Within LDA, SrPbGeSe4 (space group Ama2, orthorhombic) ([100]–[010] shear strain: +2.4%) is found to have a theoretical smallest direct gap of 1.408 eV.